Simulation summary

1. product complex (PC) for the ligand exchange SiBr4(g) + Al(C2H5)3(g) → SiBr3CH2CH3(g) + Al(C2H5)2Br(g), spin-zero state: r2SCAN-D4//ωB97X-D3(BJ) (remark: not checked against measurements) enthalpy at 298 K relative to the separated reactants -158.3 kJ/mol
2. Ga dangling bond (backed by two As and one O) with added SH near the interface of Al2O3 on cation-terminated In0.5Ga0.5As(001), in In0.5Ga0.5As, 0.3 Å from the lower cation-terminated In0.5Ga0.5As(001)/Al2O3 interface (no. 2): TASK (remark: one site in one model; one charge is only metastable; a lower structure may be missing; the passivant also bonds to other atoms; the same calculation in HSE06 missed its lab check) transition level above valence band of In0.5Ga0.5As (0/-1) 1.04 eV, transition level above valence band of In0.5Ga0.5As (-1/-2) 1.36 eV
3. monoclinic ZrO2 [P21/c], Cu on Zr's site: DFT-HSE06 (remark: a further charge may be stable; this method missed its lab check) highest stable charge 2 e
4. (2×1)-reconstructed Ge(100) with SH/H-capped dimers (one of each per dimer), every SH on the same side of the row, etch step (*Ge)2(*GeH)Ge(SH) + HF(g) + H2O(g) → (*Ge)2GeF(SH) + *GeH2 + H2O(g) (HF breaking the Ge-Ge dimer bond, with H2O as the proton's relay), initial geometry of the site Ge: Ge–S 2.26 Å, Ge–Ge 2.45, 2.46 and 2.50 Å, 1.28 nm² in-plane cell: transition-state theory on ωB97M-V//r2SCAN+rVV10 (remark: r2SCAN+rVV10 missed its lab check on barriers) log10 of the rate constant of crossing the barrier in s⁻¹ (from the adsorbed state, 25 °C) -16.9, log10 of the rate constant of crossing the barrier in s⁻¹ (from the adsorbed state, 250 °C) -4.7, log10 of the rate constant of crossing the barrier in s⁻¹ (from the adsorbed state, 600 °C) 1.7
5. interstitial-type O defect near the boundary of non-crystalline Al2O3 on non-crystalline InGa3Zn2O8, on the amorphous Al2O3 side of interface 1 at 5.4 Å, 1 Al + 1 O neighbours in the 0 state and 3 Al in the -2 state, Fermi level at the valence-band maximum of amorphous InGa3Zn2O8, isolated O2 molecules as reservoir: DFT-r2SCAN (remark: one site in one model; not checked against measurements) formation energy (charge 0) 0.84 eV, formation energy (charge -1) 2.35 eV, formation energy (charge -2) 2.85 eV
6. N vacancy plus Cl close to the interface between Al2O3 and the (0001) face of Al0.25Ga0.75N, depth 1.5 Å in the Al0.25Ga0.75N, Ga-polar (0001) face against Al2O3, interface 1: DFT-HSE06 (remark: one site in one model; this method missed its lab check) isotropic Ga-69 hyperfine coupling of the atom with the most spin (charge state +1) 4321.0 MHz
7. amorphous InGaZnO4 with 6.9 OH/nm², band of the bend of OH bonded to Ga (one mode per cell) at the reacting site after the step O-SiH3* + H2O → O-SiH2(OH)* + H2 (earlier: SiH3(NiPr2) binds at O-H and loses NiPr2 as HNiPr2), A_cell = 1.2 nm²: DFT-PBEsol (remark: not checked against measurements; one small patch, and a learned potential made the glass; the product may have lower forms) infrared intensity (per cell, field normal to the surface) 10 km/mol
8. (101) surface of α-cristobalite SiO2 with 4.9 Q³ silanols/nm², band of the O-H stretch of weakly hydrogen-bonded OH bonded to Si (the higher in wavenumber of 2 such; one mode per cell) at the reacting site after the step O-H* + MoCl5 → O-MoCl4* + HCl, A_cell = 1.6 nm²: r2SCAN+rVV10 (remark: such values missed their lab check in r2SCAN+rVV10; the product may have lower forms) harmonic wavenumber 3731 cm-1, harmonic wavenumber with D in place of H 2719 cm-1
9. the reaction CH3C(CH2)CH2* → tmm* + H* on Al/Ru-terminated RuAl(110), tmm: trimethylenemethane: rev-vdW-DF2 (remark: this method missed its lab check; a stray imaginary mode, so a lower structure may lie near) activation barrier from the adsorbed reactant 0.60 eV
10. periclase (magnesium oxide), substitutional nitrogen impurity at the oxygen site, charge +4, Cs symmetry, atom: the defect's N, with 2 O and 4 Mg as neighbours: DFT-r2SCAN on-site force constant (stiffest axis, with all other atoms held) 30.9 eV/Å², on-site force constant (middle axis, with all other atoms held) 20.7 eV/Å², on-site force constant (softest axis, with all other atoms held) 17.6 eV/Å²
11. H_i defect in amorphous In-Sc oxide, cation ratio In:Sc = 5:1, in charge state -1, bonded as H–O(In)2 with O–In distances 2.13, 2.28 Å, next O 2.05 Å from H: DFT-r2SCAN (remark: a learned potential made the glass; this method's wavenumbers just missed their lab check) harmonic O-H stretch wavenumber 3652 cm-1, O-H bond length 0.969 Å, Bader charge of H 0.55 e
12. Mg/Nb co-substituted Pca2₁ HfO2 (Mg on 6.25% of cation sites, Nb on 12.5% of cation sites), zero stress, one Hf26Nb4Mg2O64 SQS supercell, coherent switching path through the t-phase: r2SCAN+rVV10 (remark: this method missed its lab check; the tetragonal structure is distorted; real films switch at far lower fields) intrinsic coercive field from the path's steepest slope (forward) 12.5 MV/cm, intrinsic coercive field from the path's steepest slope (backward) 14.0 MV/cm
13. reaction NiCp(NO)* → Ni(NO)* + (Cp)* on Ni-terminated δ-Ni2Si(100) (axes b < a < c) precovered with 3.8 Cl per nm², lateral cell area: 1.05 nm²: harmonic transition-state theory on r2SCAN+rVV10//rev-vdW-DF2 (remark: the same calculation in rev-vdW-DF2 missed its lab check on clean surfaces' barriers; the layer rearranges into a higher form than its reference, and a lower one may exist; an adsorbate's ring lies on the surface, and has nearly left its metal; the barrier may be too high, as the path starts above the reactants' lowest state; may be too fast, as any rise to the separated fragments isn't counted) log10 of the forward rate constant in s⁻¹ (200 °C) -0.9, log10 of the forward rate constant in s⁻¹ (300 °C) 1.7, log10 of the forward rate constant in s⁻¹ (400 °C) 3.5
14. gaseous Hf(NMe2)3(SMe), name: tris(dimethylamido)(methanethiolato)hafnium: r2SCAN-D4//ωB97X-D3(BJ) (remark: not checked against measurements) vertical ionization energy 7.12 eV, adiabatic ionization energy 6.89 eV
15. Ga-site vacancy close to the interface of SiO2 on the polar GaN faces, 6.0 Å into GaN from interface 1, Ga-face GaN (0001) / SiO2, 4-fold N coordination: HISS (remark: one site in one model; not converged with the cell's size; an unsure charge correction; the same calculation in HSE06 missed its lab check) transition level above valence band of GaN (-1/-2) 2.16 eV, transition level above valence band of GaN (-2/-3) 2.63 eV
16. plasma-free, thermal ALD of TiSi2 on the Si-terminated (111) face of its C54 polymorph, dosing Ti(N(CH3)2)4 before SiH2I2, doses: 10 Pa for 2 s then 100 Pa for 10 s, with 5 s purges: a mean-field microkinetic model on optB88-vdW//rev-vdW-DF2 (worse than guessing on published processes) (remark: this model missed its lab check; growth from the precursor alone may be false; the model has no sink for the precursor's carbon, so any that stays limits growth; some by-products' volatility is assumed; saturation is unsure, as dense layers rebuild the surface; no growth of TiSi2, with solid SiC favoured; that may be false, as this functional puts deposition too far uphill; the precursor alone deposits more if its residues can form a compound) net Si growth per cycle (300 °C) 0.00 atoms/nm², net Ti growth per cycle (300 °C) 0.00 atoms/nm², net Si growth per cycle (400 °C) 0.00 atoms/nm², net Ti growth per cycle (400 °C) 0.00 atoms/nm²
17. the reaction WF6* → WF5* + F* on Si-terminated tetragonal WSi2(112) precovered with 14.5 Si per nm², 1.24 nm² cell: harmonic transition-state theory on r2SCAN+rVV10//rev-vdW-DF2 (remark: the same calculation in rev-vdW-DF2 missed its lab check on clean surfaces' barriers; the search may have missed a lower arrangement of the layer; the saddle is mainly another motion than the bond's breaking; may be too fast, as any rise to the separated fragments isn't counted) log10 of the reaction probability per collision from the gas (300 °C) 0.0
18. SnO2 (amorphous), reaction Sn-O + NH3 → Sn-NH2 + H-O of one molecule with one Sn-O bond, one typical site with d(Sn–O) = 2.06 Å, CN(attacked Sn) = 5 O, CN(leaving O) = 3 Sn, ∠Sn–O–Sn = 119° and 131° to this bond, no molecule present yet: r2SCAN+rVV10 (remark: a learned potential made the glass) Bader charge of the attacked Sn 2.54 e, Bader charge of the leaving O -1.30 e
19. breakup of surface-bound CH3OH into adsorbed CH3 and OH fragments on the (321) face of molybdenum already carrying 9.0 CO per square nanometer, lateral cell area: 1.11 nm²: harmonic transition-state theory on r2SCAN+rVV10//rev-vdW-DF2 (remark: the same calculation in rev-vdW-DF2 missed its lab check on clean surfaces' barriers; the layer has a lower arrangement that the search missed; the search may have missed a lower arrangement of the layer; the barrier may be too low, as DFT didn't follow the whole path) log10 of the forward rate constant in s⁻¹ (200 °C) -0.7, log10 of the forward rate constant in s⁻¹ (300 °C) 1.9, log10 of the forward rate constant in s⁻¹ (400 °C) 3.8, log10 of the reaction probability per collision from the gas (300 °C, if the layer doesn't block it) -5.3
20. gaseous WBr4, name: tungsten tetrabromide: binary-encounter-Bethe (BEB) theory on G0W0 levels//ωB97X-D3(BJ) (remark: not checked against measurements) total electron-impact ionization cross section at 70 eV 22.2 Å², total electron-impact ionization cross section at 100 eV 20.8 Å², total electron-impact ionization cross section at 200 eV 15.6 Å², total electron-impact ionization cross section at 500 eV 8.77 Å², total electron-impact ionization cross section at 1000 eV 5.22 Å²
21. Cl-covered Pd(111) at a coverage of 11.4 Cl atoms/nm², starting from the clean surface, A = 0.79 nm² per surface cell: rev-vdW-DF2//r2SCAN+rVV10 (remark: a rebuilt layer, which a real surface needn't reach; its electronic state is in doubt; r2SCAN+rVV10 missed its lab check on level shifts; r2SCAN+rVV10's magnetism here may be an artefact) work function 6.00 eV, change in work function from the unmodified surface 0.50 eV
22. W(110) surface with an adatom, reaction W(CO)6* → W(CO)6(g) at the added W atom (originally bonded to 4 W), A = 1.77 nm² per surface cell: RPBE//r2SCAN+rVV10 (remark: not checked against measurements; a state may be metastable) desorption energy of the etch product 2.24 eV
23. otherwise clean AlSb(110) surface, reaction H* → H(g) (desorption of a radical) at a surface Al atom, with a bare neighbouring Sb atom, 1.61 nm² surface cell: HSE06-D3(BJ)//r2SCAN+rVV10 (remark: not checked against measurements) desorption energy 1.82 eV
24. gas-phase elimination of the NiPr2⁻ anion from PCl2(NiPr2)⁻ to leave PCl2: ωB97M-V//ωB97X-D3(BJ) (remark: not checked against measurements) dissociation energy at 0 K 3.17 eV
25. gaseous TaFCl3, name: trichlorofluorotantalum: binary-encounter-Bethe (BEB) theory on G0W0 levels//ωB97X-D3(BJ) (remark: not checked against measurements) electron-impact ionization rate coefficient (Maxwellian electrons, kT = 2 eV) 3.8e-16 m³/s, electron-impact ionization rate coefficient (Maxwellian electrons, kT = 3 eV) 3e-15 m³/s, electron-impact ionization rate coefficient (Maxwellian electrons, kT = 5 eV) 2e-14 m³/s, electron-impact ionization rate coefficient (Maxwellian electrons, kT = 10 eV) 1.1e-13 m³/s
26. P21/c monoclinic HfO2 with cation-site Y (3.12%) and anion-site H (1.56%), stress-free, Hf31YO63H SQS supercell, one configuration: DFT-PBEsol (remark: not checked against measurements) energy relative to the polar Pca21 phase -57.1 meV per formula unit
27. cubic yttrium oxide [Ia-3], substitutional silicon impurity at the yttrium site paired with a substitutional zirconium impurity at the yttrium site, C1 geometry, q = -2: RPBE at r2SCAN's lattice mean distance from Si to 2 O neighbours (for the defect's Si) 1.801 Å
28. gas-phase dissociative ionization e⁻ + Ni(CO)2(NCMe) → Ni(CO)2 + MeCN⁺ + 2 e⁻, NCMe: acetonitrile: ωB97M-V//ωB97X-D3(BJ) (remark: not checked against measurements; unsure, as CCSD(T) disagrees) thermochemical threshold energy at 0 K 12.82 eV
29. the reaction CH3CH(CH3)OH* → CH3C(CH3)OH* + H* on Ru(0001) precovered with 1.3 cod per nm², 1.59 nm² cell, cod: 1,5-cyclooctadiene: rev-vdW-DF2 (remark: this method missed its lab check on clean surfaces' barriers) activation barrier from the adsorbed reactant 0.84 eV
30. cubic BN (F-43m) containing 1.3×10²¹ cm⁻³ substitutional S on N sites (1.56% site fraction), without spin-orbit coupling, periodic arrangement of neutral dopant atoms, undoped bulk r2SCAN cell dimensions: HSE06 on r2SCAN geometries (remark: this method missed its lab check) optical effective mass (undoped host with as many electrons in rigid bands) 0.407 m_e, unscreened plasma energy (undoped host with as many electrons in rigid bands) 2.12 eV
31. H2S-covered zinc-blende ZnS(110) (one molecule per topmost Zn, degree of dissociation into SH and H equal to 1/3), band of the free S-H stretch of hydrogen-bonded SH2 bonded to Zn (one mode per cell) at the reacting site before the step S-H* + HfCl4 → S-HfCl3* + HCl, A_cell = 1.2 nm²: rev-vdW-DF2 harmonic wavenumber 2539 cm-1
32. amorphous SiOCN with 11% H (modelled as Si40O40N18C10H14), reaction Si-O + HCl → Si-Cl + H-O of one molecule with one Si-O bond, at one 1.62 Å bond picked for a low transition state, with the attacked Si bonded to 3 O and 1 N, and the leaving O to 2 Si at an angle of 111° to the bond: r2SCAN+rVV10 (remark: this method missed its lab check on reaction energies; the glass is a bond-switching model; the attacked bond doesn't fully break) reaction energy (from the free gas and the empty glass, negative if favourable) 0.11 eV